Calculated properties

crystal; symmetry; system; functional; calculated band gap [eV]
(110) NiIr₄Y₅ surface; #123; film thickness 7.1 Å; DFT-HSE06; 0.00
(100) Sn₅Se₅S surface; #12; film thickness 6.1 Å; DFT-HSE06; 0.00